Simulation summary

tetragonal InGaN$_{2}$ (space group #115) by PBEsol → lattice constant a 3.336 Å, lattice constant c 4.783 Å
monoclinic ZrSnGe$_{4}$Si$_{2}$O$_{16}$ (space group #8) by rigid-ion Morse (force field) → highest zone-centre vibration of the computed cell 987.4 cm⁻¹, energy of mixing from SnGe2SiO8 and ZrGe2SiO8 in the Pm structure 0.347 meV/atom
rhombohedral Y$_{2}$Ni$_{2}$BiSb (11-20) surface (space group #160), 6.7 Å slab by PBEsol → surface energy 1.36 J/m²
trigonal CuAlNCl (11-20) surface (space group #156), 4.9 Å slab by PBE+D3 → electron affinity 3.90 eV
VTaNbC3 (space group Imm2) by PET-MAD-S 1.6 (machine-learned potential) → volume 10.5 Å³ per atom
monoclinic SnPtS$_{4}$ (space group #12), 2D form, layer number N = 1 by LDA → electron effective mass 0.48 electron masses
monoclinic VW$_{2}$Si$_{4}$Ge$_{2}$ (space group #8) by PBE → density of states within about 0.4 eV of the Fermi level 0.299 states/eV per atom, energy of mixing from VW2Si6 and VW2Ge6 in the C2/m structure 35.99 meV/atom
sphalerite (ZnS), neutral vacancy on the zinc sublattice (V$_{\mathrm{Zn}}$), calculated in a cell of 32 atoms by PBEsol → mean outward shift of the defect site's first shell of neighbours -0.084 Å, largest shift of a host atom 0.084 Å
monoclinic ZrTiPt$_{2}$Si$_{4}$ (space group #6), platinum-site gold (Au$_{\mathrm{Pt}}$) (site 1 of 2), 25% Au doping by PBE → density of states within about 0.4 eV of the Fermi level 0.419 states/eV per atom
trigonal InGaAsSb (11-20) surface (space group #156), 8.7 Å slab by PBE+D3 (remark: doubtful: it includes the strain energy of another functional's geometry) → surface energy 0.38 J/m²
rhombohedral GeTe (11-20) surface, 10.6 Å slab by PBE → mean distance to the nearest neighbour 2.734 Å, distance between the film's outermost nuclei 8.349 Å, shortest distance between two atoms 2.642 Å
tetragonal HfZrO$_{4}$ (space group #115), neutral vacancy on the hafnium sublattice (V$_{\mathrm{Hf}}$), relative to the pure elements, supercell of 24 atoms by PBE → formation energy 16.09 eV